CdI2 in P42/nmc by r2SCAN+rVV10 -> calculated density 4.99 g cm⁻³, energy above the convex hull of competing phases 30 meV/atom, energy of cohesion 2.09 eV/atom; vs experiment: CdI2 (CdI2 type, P-3m1): density 5.679 g/cm³ (X-ray density), cohesive energy 126 kcal/mol
cesium hexachloroantimonate (CsSbCl6) in R-3 by r2SCAN+rVV10 -> calculated density 3.36 g cm⁻³, energy above the convex hull of competing phases 14 meV/atom, energy of cohesion 2.81 eV/atom
Mg2IrPt2Zn in P4/mmm by r²SCAN -> calculated density 13.13 g cm⁻³, energy above the convex hull of competing phases 70 meV/atom, energy of cohesion 4.51 eV/atom, DOS at the Fermi level 0.30 per eV per atom
Mg3GaN3 in R3m by r²SCAN -> calculated density 3.62 g cm⁻³, energy of cohesion 3.99 eV/atom